1. Zn4MnHf5 in P4/mmm: PBEsol with spin–orbit coupling electrical resistivity along the a axis at room temperature 30 μΩ·cm, ρc(300 K) 160 μΩ·cm
2. CoB2O4 (cobalt metaborate) in C2/c: r2SCAN+U average second-order on-site IFC of Co atoms 166 N/m, average second-order on-site IFC of B atoms 497 N/m, average second-order on-site IFC of O atoms 384 N/m